When a single Fe atom adsorbed on monolayer 1T-PtSe₂ (no reaction with the surface) is calculated with rev-vdW-DF2 (remark: the same calculation in r2SCAN+rVV10 missed its lab check; rests on an intact structure that is metastable against reacting with the surface), the E_bind vs. free atom (> 0 if bound) is 2.34 eV.
We ran r2SCAN+rVV10 on a single Re adatom on bare CoSi2(111), ending in a Si-Co-Si trilayer (no reaction with the surface) (remark: this method missed its lab check) and found that its E_bind vs. free atom (> 0 if bound) is 7.48 eV.
When a single Ti adatom on a MoTe₂ monolayer (no reaction with the surface) is calculated with GGA-PBEsol (remark: the same calculation in r2SCAN+rVV10 missed its lab check), the E_bind vs. free atom (> 0 if bound) is 2.38 eV.
We ran r2SCAN+rVV10 on a single Co adatom on bare IrO2(110) (unreacted with the surface) (remark: this method missed its lab check; may include a change of the surface itself; the thin slab distorts) and found that its E_bind vs. free atom (> 0 if bound) is 4.03 eV.
When a single Mn adatom on TiN(111) with 1 ML of O occupying the sites of the next N layer (no reaction with the surface) is calculated with GGA-PBEsol (remark: the same calculation in r2SCAN+rVV10 missed its lab check; an idealized termination), the E_bind vs. free atom (> 0 if bound) is 3.02 eV.
We ran HSE06+D3(BJ)//r2SCAN+rVV10 on a single In adatom on a MoSe₂ monolayer (no reaction with the surface) (remark: the same calculation in r2SCAN+rVV10 missed its lab check) and found that its E_bind vs. free atom (> 0 if bound) is 1.52 eV.
When a single Ir adatom on bare monoclinic WO3(001) (unreacted with the surface) is calculated with GGA-PBEsol (remark: the same calculation in r2SCAN+rVV10 missed its lab check; an atom lies within the surface), the E_bind vs. free atom (> 0 if bound) is 4.75 eV.
We ran HSE06+D3(BJ)//r2SCAN+rVV10 on Mg/Si(100)-p(2×2) (single adatom, clean surface with buckled dimers) (no reaction with the surface) (remark: the same calculation in r2SCAN+rVV10 missed its lab check; may include a change of the surface itself) and found that its E_bind vs. free atom (> 0 if bound) is 2.03 eV.
We ran GGA-PBEsol on a single Bi adatom on bare TaC(100) (unreacted with the surface) (remark: the same calculation in r2SCAN+rVV10 missed its lab check) and found that its E_bind vs. free atom (> 0 if bound) is 3.23 eV.
We ran GGA-PBEsol on a Sn monomer on bare RuAl(110) (no reaction with the surface) (remark: the same calculation in r2SCAN+rVV10 missed its lab check; the program warned about an electronic state) and found that its E_bind vs. free atom (> 0 if bound) is 4.77 eV.
When a single Mn adatom on bare TiC(100) (unreacted with the surface) is calculated with GGA-PBEsol (remark: the same calculation in r2SCAN+rVV10 missed its lab check), the E_bind vs. free atom (> 0 if bound) is 2.46 eV.
We ran GGA-PBEsol on one Ta adatom on a single-layer h-BN sheet (no reaction with the surface) (remark: the same calculation in r2SCAN+rVV10 missed its lab check) and found that its E_bind vs. free atom (> 0 if bound) is 1.12 eV.
When a single Fe adatom on Ru(0001), with a full layer of H in fcc hollows (including any reaction with the surface) is calculated with RPBE (remark: the same calculation in r2SCAN+rVV10 missed its lab check; it reacts with the surface, and a lower structure may well be missing), the E_bind vs. free atom (> 0 if bound) is 2.65 eV.